DFT results

Calculations on RaBaNi2O6 (P-6m2, No. 187) with r2SCAN+U yield a volume of 13.6 Å³/atom.